Simulation summary

| formula | space group | case | method | QTAIM charge of the Ca atom with the defect in the -1 charge state [e] |
|---|---|---|---|---|
| ordered In₀.₂₅Al₀.₇₅P | P4̄3m | substitutional calcium on the aluminum site, alloy with ordered site occupancies | r2SCAN | 1.42 |